r2SCAN predicts that an O atom (bonded to 3 Ga and 1 Zn; 2.75 Å from the defect) at an O vacancy (charge +2; the missing O was bonded to 1 In, 2 Ga and 1 Zn; nearest metals Ga at 2.3 Å, In at 2.4 Å, Ga at 2.5 Å, Ga at 2.8 Å and Zn at 2.9 Å) in amorphous InGaZnO4 (remark: not checked against measurements; a learned potential made the glass; without the cell's charged background, about 0.2 eV higher per unit of positive charge; with the core hole its sign may differ) has an initial-state O 1s binding-energy shift (relative to its element's mean in the defect-free film) of 0.52 eV and an initial-state O 1s binding-energy shift (relative to the same atom without the defect) of 0.35 eV.